## α-cristobalite SiO2(101) with 4.9 single silanols per nm², surface O atom (bonded to H and Si, and to Al of the adsorbate; level with the adsorbate-free surface's top heavy atom) beside the adsorbed product of the step O-AlCl2* + NH3 → O-AlCl(NH2)* + HCl (earlier: AlCl3 monomer binds at O-H and loses Cl as HCl), coverage 0.61 per nm²
PBEsol ΔSCF on r2SCAN+rVV10 geometries results
remark: its lab check passed, but had no case like this; the product may have lower forms
oxygen 1s ionisation energy referred to the adsorbate-free surface's vacuum level after calibration against a single measured line: 540.32 eV
O 1s CLS relative to the substrate component: 2.38 eV